First-principles data

At the r²SCAN+rVV10//rev-vdW-DF2 level, MoI3 on the Mo/Si-terminated (110) surface of tetragonal MoSi2 (remark: the same calculation in rev-vdW-DF2 missed its lab check) shows an adsorption energy (negative values indicate binding) of -5.57 eV and a formation energy, ΔE_form, using solid Mo, HI gas and H2 gas as references of -5.15 eV. At the optB88-vdW//rev-vdW-DF2 level, NO/C49-TiSi2(021) (Si-terminated, a < c < b) (remark: the same calculation in rev-vdW-DF2 missed its lab check; the surface itself rearranges) shows an adsorption energy (negative values indicate binding) of -2.81 eV and a formation energy relative to NH3(g), H2O(g) and H2(g) of 1.29 eV.